First-principles data

Calculations on a Zr atom (bonded to 7 O at 2.05 to 2.49 Å; 2.3 Å from the defect's centre; 3.0 Å into the orthorhombic Hf0.5Zr0.5O2 from the electrode's outer plane that the polarization points towards) at an O vacancy (2.1 Å into the orthorhombic Hf0.5Zr0.5O2 from the electrode's outer plane that the polarization points towards) in a stack of orthorhombic Hf0.5Zr0.5O2 sandwiched between W(001) electrodes with 6.0 additional O atoms/nm² with LAK ΔSCF on r2SCAN geometries (remark: atoms' shifts narrowly missed their lab check; one small model of the interface; the stack has a lower, rebuilt form; a final state screened by an electron from the metal, up to 1 eV under the poorly screened one; the oxide's binding energies are probably too high) yield a Zr 3d XPS binding energy difference (solid vs. Fermi level minus gas-phase ZrF4 vs. vacuum level) of -9.45 eV.